- Hf0.5Zr0.5O2 in the tetragonal P42/nmc phase with 6.25% aluminum and 6.25% phosphorus substitution on the cation sublattice, stress-free, one quasi-random Hf14Zr14Al2P2O64 cell: DFT-HSE06 (remark: not checked against measurements; the tetragonal cell is distorted, and is tetragonal only on average) calculated band gap (counting any defect levels) 5.8 eV
- layered hexagonal (held flat) ZnO with Na on 8.33% of the cation sites and Ga on 8.33% of the cation sites, stress-free, one quasi-random Zn40Na4Ga4O48 cell: HSE06 on r²SCAN+rVV10 geometries (remark: this method missed its lab check) calculated band gap (counting any defect levels) 2.5 eV
- lithium and hafnium co-doped AlN, hexagonal BN-like polymorph with planarity enforced, 4.17% and 8.33% of cation sites respectively, stress-free, one quasi-random Al42Hf4Li2N48 cell: DFT-PBEsol (remark: the same calculation in HSE06 missed its lab check) calculated band gap (counting any defect levels) 2.3 eV
- Hf0.5Zr0.5O2 in the tetragonal P42/nmc phase with 6.25% strontium and 12.5% niobium substitution on the cation sublattice, stress-free, one quasi-random Hf13Zr13Nb4Sr2O64 cell: DFT-HSE06 (remark: not checked against measurements; the tetragonal cell is distorted, and is tetragonal only on average) calculated band gap (counting any defect levels) 5.0 eV
- wurtzite GaN with Mg on 8.33% of the cation sites and Ti on 8.33% of the cation sites, (0001) film at +2% biaxial strain, one quasi-random Ga40Mg4Ti4N48 cell, uniform polarization reversal through the layered hexagonal structure: HSE06 on r²SCAN+rVV10 geometries calculated band gap (at the transition state) 2.8 eV
- a bilayer of SnSSe (Se-Sn-S from the bottom) on ZrSe2 in AbC BcA stacking, sites lettered from the bottom, anions in capitals, strained to a common lattice: r²SCAN+rVV10 (remark: not checked against measurements) calculated band gap 0.6 eV
- monoclinic (P21/c) Hf0.5Zr0.5O2 with Ba on 6.25% of the cation sites and W on 6.25% of the cation sites, stress-free, one quasi-random Hf14Zr14Ba2W2O64 cell: HSE06 on r²SCAN+rVV10 geometries (remark: not checked against measurements) calculated band gap (counting any defect levels) 4.1 eV
- wz-GaN:Be,Ti with 16.7% Be and 16.7% Ti as percentages of all cation sites, stress-free, one quasi-random Ga32Be8Ti8N48 cell, uniform polarization reversal through the layered hexagonal structure: HSE06 on r²SCAN+rVV10 geometries calculated band gap (at the transition state) 1.9 eV
- 8-formula-unit SrTiO3 perovskite supercell with 4 Bi substituted for Sr and 4 Sc for Ti, one quasi-random cell, stress-free, space group Cc: HSE06 on r²SCAN+rVV10 geometries (remark: not checked against measurements) calculated band gap 4.3 eV
- zinc-blende-type Zn0.67Mg0.33O alloyed with La, with cation-site fractions of 8.33% La and 4.17% compensating vacancies, stress-free, one quasi-random Zn26Mg16La4O48 cell: HSE06 on r²SCAN+rVV10 geometries (remark: this method missed its lab check) calculated band gap (counting any defect levels) 3.4 eV
- polar orthorhombic (Pca21) ZrO2, clamped to the polar phase's (011) plane at +3% biaxial strain, in its own lowest orientation: HSE06 on r²SCAN+rVV10 geometries (remark: not checked against measurements) calculated band gap 5.5 eV
- wurtzite AlN with Sr on 8.33% of the cation sites and Zr on 8.33% of the cation sites, stress-free, one quasi-random Al40Sr4Zr4N48 cell, uniform polarization reversal through the layered hexagonal structure: HSE06 on r²SCAN+rVV10 geometries calculated band gap (at the transition state) 3.0 eV
- rs-GaN with 4.17 cation% Li and 8.33 cation% Hf, stress-free, one quasi-random Ga42Hf4Li2N48 cell: DFT-PBEsol (remark: the same calculation in HSE06 missed its lab check) calculated band gap (counting any defect levels) 0.9 eV
- wurtzite AlN with Mg on 16.7% of the cation sites and Hf on 16.7% of the cation sites, (0001) film at +3% biaxial strain, one quasi-random Al32Mg8Hf8N48 cell, uniform polarization reversal through the layered hexagonal structure: HSE06 on r²SCAN+rVV10 geometries calculated band gap (at the transition state) 2.0 eV
- perovskite BaZrO3 with 2 Zr replaced by Sn in a supercell of 8 formula units, one quasi-random cell, stress-free, space group Cmcm: DFT (LDA) (remark: not checked against measurements) calculated band gap 3.5 eV
- bilayer of GaSe-type Ga2SSe (S-Ga-Ga-Se from the bottom) on GaSe in AbbA CbbC stacking, sites lettered from the bottom, anions in capitals, strained to a common lattice: DFT (LDA) (remark: not checked against measurements) calculated band gap 1.6 eV
- HfO2 in the tetragonal P42/nmc phase with 12.5% scandium and 6.25% molybdenum substitution on the cation sublattice, stress-free, one quasi-random Hf26Sc4Mo2O64 cell: DFT (LDA) (remark: not checked against measurements; the tetragonal cell is distorted, and is tetragonal only on average) calculated band gap (counting any defect levels) 2.3 eV
- Ti-alloyed polar Pca2₁ ZrO2 with Ti on 12.5% of cation sites, clamped to the polar phase's (111) plane at 0% biaxial strain, in its own lowest orientation, one quasi-random Zr28Ti4O64 cell: DFT (LDA) (remark: not checked against measurements) calculated band gap (counting any defect levels) 3.0 eV
- antipolar orthorhombic (Pbca) HfO2 with Gd on 12.5% of the cation sites and compensating vacancies on 3.12% of the O sites, clamped to the polar phase's (001) plane at -2% biaxial strain, in its own lowest orientation, one quasi-random Hf28Gd4O62 cell: DFT (LDA) (remark: not checked against measurements; 4f levels left out) calculated band gap (counting any defect levels) 3.8 eV
- polar orthorhombic (Pca21) Hf0.5Zr0.5O2 with Sc on 12.5% of the cation sites and compensating vacancies on 3.12% of the O sites, (001) film at 0% biaxial strain, one quasi-random Hf14Zr14Sc4O62 cell, uniform polarization reversal with the polar and spacer layers swapping roles: HSE06 on r²SCAN+rVV10 geometries calculated band gap (at the transition state) 5.4 eV
- 6-layer stack of BN in Ab Bc Ca Bc Ca Ab stacking, sites lettered from the bottom, anions in capitals: HSE06 on r²SCAN+rVV10 geometries (remark: not checked against measurements) calculated band gap 5.4 eV
- Ce-alloyed polar Pca2₁ Hf0.5Zr0.5O2 with Ce on 12.5% of cation sites, (001) film at 0% biaxial strain, one quasi-random Hf14Zr14Ce4O64 cell, uniform polarization reversal with oxygen crossing the cation planes, through Pbcm: HSE06 on r²SCAN+rVV10 geometries calculated band gap (at the transition state) 3.8 eV
- 2D SnTe (monolayer, SnS prototype), at +2% strain along the zigzag axis with the other axis held, relaxed from a polar start: HSE06 on r²SCAN+rVV10 geometries (remark: not checked against measurements) calculated band gap 1.2 eV
- ZrO2 in the tetragonal P42/nmc phase with 6.25% zinc and 6.25% tungsten substitution on the cation sublattice, stress-free, one quasi-random Zr28Zn2W2O64 cell: DFT (LDA) (remark: not checked against measurements) calculated band gap (counting any defect levels) 2.8 eV